HSE06 on r²SCAN+rVV10 geometries gives 6-layer MoS2 in AbA BcB AbA CaC BcB CaC stacking (stacking listed bottom to top, anions in uppercase) (remark: not checked against measurements) a wavefunction weight on layer 5 from the bottom at the conduction band edge Ec of 100 % and a wavefunction weight on layer 6 from the bottom at the conduction band edge Ec of 0.00 %.